First-principles data

crystal; symmetry; theory; result; lab value
LiMgPdSn-type VCoRuSi; -; r²SCAN; "m(V) 0.53 μB; m(Co) 1.50 μB; m(Ru) 0.06 μB"; -
KCrS2; R-3m; r²SCAN; "m(Cr) 2.85 μB; m(S) -0.07 μB"; ordered moment 3.04 μB (for Cr, powder neutron diffraction)
NiPt4Ag; P4/mmm; r²SCAN; m(Ni) 1.09 μB; -
V2WAl; Ama2, No. 40; r²SCAN; m(W) -0.06 μB; -